Task: estimate the ωB97M-V//ωB97X-D3(BJ) result for gaseous AsMe2(OSiMe3) (name: dimethyl(trimethylsiloxy)arsine).
Answer: arsenic 4p content of the orbital vacated by vertical electron removal 46 %, oxygen 2p content of the orbital vacated by vertical electron removal 17 %, carbon 2p content of the orbital vacated by vertical electron removal 14 %, arsenic 4s content of the orbital vacated by vertical electron removal 13 %, hydrogen 1s content of the orbital vacated by vertical electron removal 6 % and hole-orbital RMS radius (vertical ionisation) 1.8 angstrom